Computed values

Calculations on an extra Cl atom in amorphous Ir45Ta55 (mean over cells) with r2SCAN (remark: not checked against measurements; the glass itself settled at a site, which makes this unsure; a most stable site has a host atom moved to another place, and a lower one may have been missed; a site's energy may be too low, if the glass itself settled; a learned potential made the glass) yield a ΔE_ZPE for the solution energy at the most stable site from Cl2(g) of 0.03 eV. Calculations on an excess hydrogen atom in a-Ru37Ta37N26 (mean over cells) with r2SCAN (remark: not checked against measurements; a learned potential made the glass) yield a ΔE_ZPE for the solution energy at the most stable site from H2(g) of 0.08 eV, a zero-point vibrational correction to EP from H2 gas of 0.08 eV and a zero-point correction to the activation energy of diffusion of 0.01 eV. With r2SCAN, we obtain for an excess oxygen atom in a-Ru50Zr50 (mean over cells) (remark: not checked against measurements; a most stable site has a host atom moved to another place, and a lower one may have been missed; a learned potential made the glass) a zero-point correction to the solution energy at the most stable site (from triplet O2 gas) of 0.02 eV and a zero-point correction to the activation energy of diffusion of -0.01 eV. Calculations on an excess oxygen atom in a-Ti37Al27C36 (mean over cells) with r2SCAN (remark: not checked against measurements; the glass itself settled at a site, which makes this unsure; a site's energy may be too low, if the glass itself settled; a cell of the glass isn't fully settled; a most stable site has a host atom moved to another place, and a lower one may have been missed; a learned potential made the glass) yield a zero-point correction to the solution energy at the most stable site (from triplet O2 gas) of 0.04 eV.